First-principles data

With r²SCAN+rVV10 shifted to the HSE06 gap, we obtain for BaBiBSe4 (No. 12) a refractive index in the long-wavelength limit of 2.75, an ε_∞ of 7.54, a refractive index at a wavelength of 589 nm of 3.15, a long-wavelength birefringence of 0.508, a double refraction for 589 nm light of 0.926 and a photon energy at which the direct absorption coefficient reaches 1 μm⁻¹ of 2.39 eV.